When a (101)-oriented surface of BaIrIn4 (No. 51) (top layer a half layer of In, then Ba) is calculated with r²SCAN, the half the trace of the surface stress tensor (tensile positive) is 0.9 N/m.
When a (10-2)-oriented surface of CaP4 (No. 14) (top layer P, then P and Ca) is calculated with r²SCAN, the half the trace of the surface stress tensor (tensile positive) is -0.1 N/m.
We ran r2SCAN+U on a (11-1)-oriented surface of FeSbO2F2 (No. 15) (top layer F, then Sb) and found that its half the trace of the surface stress tensor (tensile positive) is 0.3 N/m.
When a (110)-oriented surface of chalcopyrite cadmium tin arsenide (top layer CdSnAs2, then CdSnAs2) is calculated with r2SCAN+rVV10, the half the trace of the surface stress tensor (tensile positive) is 0.7 N/m.
When a (001)-oriented surface of MgCo2B2 (No. 139) (top layer a half layer of Mg, then B) is calculated with r²SCAN, the half the trace of the surface stress tensor (tensile positive) is -2.2 N/m.
When a (110)-oriented surface of CsCl-type PdIn (top layer PdIn, then PdIn) is calculated with r²SCAN, the half the trace of the surface stress tensor (tensile positive) is 2.9 N/m.
When a (101)-oriented surface of YRh2Si2 (No. 139) (top layer a half layer of Y, then Rh) is calculated with r²SCAN, the half the trace of the surface stress tensor (tensile positive) is 0.4 N/m.
When a (110)-oriented surface of diamond (carbon) (top layer a half layer of C, then C) is calculated with r²SCAN, the half the trace of the surface stress tensor (tensile positive) is 1.2 N/m.
When the (010) surface of Ba4Sn2O (P21/m) (ending in half a plane of Ba over Ba2Sn2O and 2 Ba) is calculated with r²SCAN, the half the trace of the surface stress tensor (tensile positive) is 0.3 N/m.
When a (10-1)-oriented surface of PSe (No. 14) (top layer Se, then P) is calculated with r2SCAN+rVV10, the half the trace of the surface stress tensor (tensile positive) is 0.1 N/m.
We ran r²SCAN on the (100) surface of DyCoSn (Pnma) (ending in Dy over Co) and found that its half the trace of the surface stress tensor (tensile positive) is 1.0 N/m.
When a (10-10)-oriented surface of YPtIn (No. 189) (top layer Y, then Pt) is calculated with r²SCAN, the half the trace of the surface stress tensor (tensile positive) is 1.0 N/m.
We ran r²SCAN on a (10-10)-oriented surface of BaPt3Au2 (No. 191) (top layer a half layer of BaPt, then Au) and found that its half the trace of the surface stress tensor (tensile positive) is 1.3 N/m.
We ran r²SCAN on a (010)-oriented surface of LaMg5Ir2 (No. 71) (top layer 2 Mg, then LaMgIr2) and found that its half the trace of the surface stress tensor (tensile positive) is 1.4 N/m.
When a (110)-oriented surface of tetragonal rutile vanadium dioxide (top layer O, then V2O2) is calculated with r²SCAN, the half the trace of the surface stress tensor (tensile positive) is 1.8 N/m.
When the (10-12) surface of SmCuSi (P63/mmc) (ending in CuSi over 2 Sm) is calculated with r²SCAN, the half the trace of the surface stress tensor (tensile positive) is 0.6 N/m.
When a (100)-oriented surface of Cu2SnO3 (No. 44) (top layer Cu2SnO3, then Cu2SnO3) is calculated with r²SCAN, the half the trace of the surface stress tensor (tensile positive) is 2.4 N/m.
We ran r²SCAN on the (-111) surface of CuB2S4O16 (P-1) (ending in half a plane of O over 2 O, B, O, half a plane of O and O) and found that its half the trace of the surface stress tensor (tensile positive) is 0.4 N/m.
We ran r2SCAN+rVV10 on a (0001)-oriented surface of TlTmTe2 (No. 166) (top layer a half layer of Tl, then Te) (remark: 4f levels left out) and found that its half the trace of the surface stress tensor (tensile positive) is 0.3 N/m.
We ran r²SCAN on the (0001) surface of BaMg2 (P63/mmc) (ending in half a plane of Mg over Ba) and found that its half the trace of the surface stress tensor (tensile positive) is 0.7 N/m.
We ran r²SCAN on a (100)-oriented surface of Sc3CoC4 (No. 71) (top layer Sc3CoC4, then Sc3CoC4) and found that its half the trace of the surface stress tensor (tensile positive) is -0.4 N/m.
When the (011) surface of K2AgTaS4 (Fddd) (ending in K over S) is calculated with r2SCAN+rVV10, the half the trace of the surface stress tensor (tensile positive) is 0.1 N/m.
When a (010)-oriented surface of LaFe2Al8 (No. 55) (top layer Al, then LaAl) is calculated with r²SCAN, the half the trace of the surface stress tensor (tensile positive) is 0.9 N/m.
When a (11-20)-oriented surface of hexagonal cadmium selenide (top layer CdSe, then CdSe) is calculated with r2SCAN+rVV10, the half the trace of the surface stress tensor (tensile positive) is 0.3 N/m.